Simulation summary

formula  symmetry  theory  average volume per atom [Å^3/atom]
monoclinic BiCaS<sub>2</sub>Br  #12  optB88-vdW  28